formula & system & functional & remark & Arrhenius activation energy of the surface reaction starting from the adsorbed state at 250 °C [eV] & log10 k_fwd (k_fwd in s⁻¹, adsorbed reactant) at 250 °C & log10 of the rate constant of the reverse reaction in s⁻¹ at 250 °C & Arrhenius activation energy for product desorption into the gas phase at 250 °C [eV] & 250 °C desorption rate constant of the gaseous product, as log10(k/s⁻¹) & log10 of the reactive uptake coefficient at 250 °C \\
\hline
amorphous SiO2 with 4.1 OH per nm² & reaction O-H* + InMe3 → O-InMe2* + CH4 (InMe3 = trimethylindium) at a full inhibitor layer of (dimethylamino)trimethylsilane (bound by SiMe3(NMe2) + H* → SiC3H9* + C2H7N; 2.8 per nm²), less one molecule per cell,, 1.45 nm² cell, gas at 10 Pa & transition-state theory on rev-vdW-DF2//r²SCAN+rVV10 & not checked against measurements; one patch of a glass that a learned potential made; the slab has a lower form; with estimated vibrations & 0.72 & 6.2 & -5.7 & 0.11 & 12.2 & -8.0 \\